Computed values

crystal, method, remark, Schottky barrier Φn [eV], Schottky barrier Φp [eV]
NiAl–GaN (0001) interface, r2SCAN with HSE06 band edges, this method failed its lab check, 0.85, 2.30
Ni2Ga3–O-terminated diamond (111) interface, r2SCAN with HSE06 band edges, this method failed its lab check, 4.22, 1.08